DFT results

compound; symmetry; system; method; theoretical band gap [eV]
defect zincblende P4Si3; -; ε_biax = -1.5% in the (110) plane; TPSS; 0.35
CdMgSSe; R3m, no. 160; ε_biax = -1.5% in the (0001) plane; DD-RSH-CAM; 2.76
Ba2LaO6Ta; I4/m, no. 87; -; r2SCAN+rVV10; 4.11
CdO6Pt3; Cmmm, no. 65; -; HSEsol; 1.17